Computed values

r2SCAN predicts that alpha-neodymium metaborate has an electron mass (along b) of 1.4 m_e, an electron mass (at 9° from c) of 2.2 m_e and an electron mass (at 9° from the normal to the bc plane) of 16 m_e.